Simulation summary

- [La(H₃SiO₄)(H₂O)₇]²⁺ in aqueous solution, square antiprismatic, singlet, ligand bound by 1 O, protonated at O ×3; ligand, in any protonation state: silicate: ωB97M-V/SMD//B3LYP-D4 with no outer waters Wiberg bond order from La to the ligand's O 0.50, lowest Wiberg bond order from La to water 0.23, highest Wiberg bond order from La to water 0.26